r2SCAN meta-GGA gives a (010) slab of Cu2HfSe4Tl2 in C2/m (thickness t = 5.8 Å) a calculated E_g of 0.9 eV.
r2SCAN meta-GGA predicts that the (311) surface of L12 TaIr3 in Pm-3m (4.7 Å film) has a specific surface energy of 3.3 J m⁻².
WC predicts that a neutral Zn vacancy (site 8 of 8) in Zn8SSe7 in P3m1 (48-atom cell) has a calculated widest band gap in the vicinity of the Fermi level of 1.181 eV and a calculated energy gap between occupied and unoccupied states of 0.000 eV.
GGA-PBEsol gives a (110) slab of AsCoNi in F-43m (thickness t = 5.7 Å) a calculated E_g of 0.0 eV.
HSE06 hybrid DFT gives a (100) slab of hafnium germanate in P4/nbm (thickness t = 7.6 Å) a mean nearest-neighbour (NN) spacing of 1.833 Å, a film thickness (nucleus to nucleus) of 6.946 Å and a separation of the closest pair of atoms of 1.763 Å.
HSEsol gives a (010) slab of AuKSe in Cmcm (thickness t = 12.2 Å) a calculated E_g of 2.8 eV.
r2SCAN meta-GGA gives the (001) surface of SbP5 in P21/m (16.3 Å film) a DOS near E_F (about ±0.2 eV) of 0.055 states/eV per atom.
HSE06 hybrid DFT gives the (100) surface of BaSO4 in Pnma (8.8 Å film) a calculated E_g of 6.2 eV.
GGA-PBEsol gives a (110) slab of AlCuRh2 in Fm-3m (thickness t = 6.3 Å) a DOS near E_F (about ±0.2 eV) of 0.955 states/eV per atom.
OFR2 gives Ba2InO6Os in Fm-3m (remark: not the ground state) a largest atomic spin magnetic moment of 1.947 μ_B.
r2SCAN+SOC gives Sb substituting for Mg (site 3 of 3) in Mg3Zn5O8 in R3m (1 in 9) a calculated widest band gap in the vicinity of the Fermi level of 1.536 eV and a calculated energy gap between occupied and unoccupied states of 0.000 eV.
r2SCAN+rVV10 predicts that Sn substituting for W (site 1 of 3) in ditungsten trinitride in Cm (1 of 12 replaced) has a ΔE_sub of 7.6 eV.
r2SCAN+rVV10 gives a (010) slab of Ba2GeSn in Amm2 (thickness t = 5.2 Å) a DOS near E_F (about ±0.2 eV) of 0.355 states/eV per atom.
HSE06 hybrid DFT predicts that a (10-11) slab of Mo4Ti in R-3m (thickness t = 11.0 Å) (remark: doubtful: it includes the strain energy of another functional's geometry) has a specific surface energy of 3.5 J m⁻².
HSE06 hybrid DFT gives Ni3InSnSe2 in R-3m a DOS near E_F (about ±0.4 eV) of 0.303 states/eV per atom.
r2SCAN+SOC gives Ni substituting for Co (6-fold site) in Co7Ge6Zr4 in Im-3m (1 of 14 replaced) a DOS near E_F (about ±0.4 eV) of 0.549 states/eV per atom.
GGA-PBEsol predicts that LaMg2Pd2 in I4/mmm has a DOS near E_F (about ±0.4 eV) of 0.513 states/eV per atom.
r2SCAN+SOC gives a (010) slab of Au3Mg2Y3Zn in Amm2 (thickness t = 6.5 Å) a DOS near E_F (about ±0.2 eV) of 0.860 states/eV per atom.
r2SCAN meta-GGA gives AlAs3In4P2 in P1 a cell parameter a of 4.199 Å, a b-axis length of 5.934 Å and a lattice parameter c of 11.10 Å.
SevenNet-l3i5 (machine-learned potential) predicts that the (10-11) surface of Ti7Ni6 in R-3m (8.2 Å film) has a specific surface energy of 1.6 J m⁻².
r2SCAN meta-GGA gives Ca substituting for Mg in In7Mg in Fm-3m (1 of 4 replaced) a cell parameter a of 9.346 Å, a mean dopant-site bond length (CN = 12) of 3.361 Å and a change in cell volume per atom of 0.891 %.
GGA-PBEsol gives a (101) slab of TiZnZr4 in P4/mmm (thickness t = 12.0 Å) a WF of 3.5 eV.
HSE06 hybrid DFT predicts that Ge2Li4O3S3 in P1 has a calculated E_g of 1.3 eV.
optB88-vdW gives Lu substituting for Sn in A15 SnTa3 (1 of 8 replaced) (remark: doubtful: it includes the strain energy of another functional's geometry) a ΔE_sub of 0.9 eV.
HSE12s gives Pd2PtSc5 in Fmmm a DOS near E_F (about ±0.4 eV) of 0.824 states/eV per atom.
DFT-LDA gives Ni substituting for Ge in A15 GeMo3 in Pm-3n (1 of 8 replaced) a DOS near E_F (about ±0.4 eV) of 0.518 states/eV per atom.
r2SCAN+rVV10 predicts that a (100) slab of FePt2Zr5 in Pbam (thickness t = 10.7 Å) has a specific surface energy of 1.8 J m⁻².
GGA-PBEsol predicts that a (110) slab of Ca4Mg5Sc in P4/mmm (thickness t = 5.4 Å) has a specific surface energy of 0.7 J m⁻².
HSE06 hybrid DFT gives Cl substituting for N in SiC2N4 in Pn-3m (1 in 16) a mean nearest-neighbor distance d_NN of the dopant site of 2.014 Å.
r2SCAN meta-GGA gives a neutral N interstitial in La3ScSn12 in P4/mmm (32-atom supercell) (remark: doubtful) a DOS near E_F (about ±0.4 eV) of 0.499 states/eV per atom.
optPBE-vdW gives a neutral Mg interstitial in Ga9La3Mg2 in C2/m (supercell size: 28 atoms, reference: pure elements) (remark: doubtful: it includes the strain energy of another functional's geometry) a formation energy of 0.8 eV.
PBEsol+DMFT predicts that Ga2O7V2 in C2/m has a largest persistent d-electron local moment in the paramagnet of 0.718 μ_B, a max. instantaneous d moment of 1.601 μ_B and a quasiparticle mass enhancement 1/Z of 2.321.